When Mg on Al's site next to Zr on Al's site in wurtzite AlN (P63mc) (charge -1, spin 1/2, about Cs symmetry, nucleus: Al with 4 N at 1.83 to 1.90 Å, 3.13 Å from the atom with the most spin, mean of 2 alike) is calculated with HSE06 hybrid DFT (remark: the isotropic part lacks core polarization), the smallest-magnitude principal component of A(²⁷Al) is 5.26 MHz, the intermediate-magnitude principal component of A(²⁷Al) is 5.35 MHz and the aluminum-27 A-tensor principal value with the largest magnitude is 8.47 MHz.
We ran HSE06 hybrid DFT on Si on Al's site next to Si on Al's site in theta-Al2O3 (C2/m) (charge -1, spin 1/2, on the Al site with 4 O at a mean 1.77 Å and the Al site with 6 O at a mean 1.93 Å, about Cs symmetry, nucleus: Al with 4 O at 1.77 to 1.82 Å, 2.72 Å from the atom with the most spin, mean of 2 alike) (remark: this charge is never the stable one; the isotropic part lacks core polarization) and found that its smallest-magnitude principal component of A(²⁷Al) is 64.4 MHz, its intermediate-magnitude principal component of A(²⁷Al) is 64.7 MHz and its aluminum-27 A-tensor principal value with the largest magnitude is 99.6 MHz.